crystal & symmetry & functional & result \\
\hline
Ba$_2$SeF$_2$ & #164 & r²SCAN+rVV10 & net magnetic moment μ 0.00 μ_B/atom \\
CaRu2Os2B4 & P-4m2 & DFT-PBE & enthalpy of formation -0.22 eV/atom \\